Computed values

- trisilicon tetranitride (Si3N4), struck N lattice atom, β-Si3N4, PKA off the threefold axes and bonded to 3 Si, 182-atom supercell, 0 K, recoil direction [-0.28 -0.4 0.68 1], 27° from the direction to a bonded neighbor, impact parameter 0.5 Å with the N atom 2.8 Å ahead, single trajectory, PKA energy 27.1 eV: r²SCAN molecular dynamics kinetic energy of the primary knock-on atom at 26.26 fs 5.53 eV, kinetic energy of the primary knock-on atom at 39.96 fs 2.81 eV, kinetic energy of the primary knock-on atom at 58.09 fs 1.31 eV, kinetic energy of the primary knock-on atom at 88.11 fs 0.32 eV, kinetic energy of the primary knock-on atom at 130.17 fs 0.32 eV, kinetic energy of the primary knock-on atom at 196.84 fs 0.03 eV
- Mg/Nb co-doped zinc-blende GaN (33.3% Mg and 16.7% Nb, as fractions of cation sites), zero pressure, one Ga24Mg16Nb8N48 SQS: DFT (LDA) (remark: not checked against measurements) ΔE relative to wurtzite 54.7 meV per formula unit
- one added water molecule (whole or as two hydroxyls) in amorphous In-Ga-Zn oxide (In:Ga:Zn = 5:1:6), at a site beside a void where it rests at charge 0 as two hydroxyls, with O bonded to Zn at 1.99 Å, In at 2.30 Å, In at 2.47 Å, and O bonded to Zn at 2.01 Å, Zn at 2.03 Å, In at 2.16 Å: DFT-r2SCAN (remark: a learned potential made the glass; not checked against measurements, and a related check on crystals missed; one site in one model) E_2OH − E_molecule -0.35 eV
- Ir4 cluster adsorbed on clean TiN(100), most stable structure that is 3D or stands on the surface: r²SCAN+rVV10 shortest Ir-Ir distance in the cluster 2.46 Å, shortest bond length to surface N 1.94 Å, cluster net charge from Bader analysis -1.62 e, net spin magnetization of the cluster by Hirshfeld partitioning 0.0 μ_B, adhesion energy relative to the free cluster frozen in its supported geometry (positive = bound) 11.59 eV